Formula & Space group & Case & Method & Remark & Result \\
\hline
Cr3Ga & R-3m & - & HSE06 & - & calculated E_gap 0.0 eV \\
Li2Sn(OH)6 & P-3 & - & r2SCAN+rVV10 & - & net magnetization 0.0 μB per atom \\
ZnNiMn3O8 & P1 & - & PBE & - & net magnetization 0.5 μB per atom \\
MnCrWO6 & Pc & - & r2SCAN+U & - & maximum on-site magnetic moment 3.31 μ_B; saturation magnetisation μ_0M_s 0.00 T; FM stabilisation energy against the most favourable competing order -2 meV per magnetic atom \\
K2CoO2 & P2_12_12_1 & - & r²SCAN & - & calculated min. direct gap 1.57 eV \\
Cs3TlTeS & P-1 & - & HSE06 & - & calculated E_gap 2.2 eV \\
ErOs2Si2 & I4/mmm & - & r²SCAN & 4f levels left out & calculated E_gap 0.0 eV \\
Rh2CoGe & I4/mmm & double counting: fixed, kelvin: 600 & PBEsol+DMFT at 600 K with a fixed double counting, paramagnetic & - & energy gap from paramagnetic DMFT 0.0 eV; mass enhancement m*/m from DFT+DMFT 2.7; Sommerfeld coefficient γ per formula unit from DMFT 34.9 mJ/(mol K²); largest long-lived local moment along one axis in paramagnetic DMFT 1.4 μ_B; largest equal-time local moment along one axis in DMFT 1.80 μ_B \\
MnP2 & Pnnm & - & PBE & - & net magnetization 0.3 μB per atom \\
Be18Al2SiC11 & P-3m1 & - & r²SCAN & - & volume 8 Å³/atom \\
K3Sb2Te3 & R3 & - & HSE06 & - & calculated min. direct gap 2.20 eV \\
Eu4Cu2S5 & P-3m1 & - & PBE & - & density ρ 6.19 g/cm^3; cohesive energy of the solid 4.35 eV/atom; N(E_F) 0.35 per eV per atom \\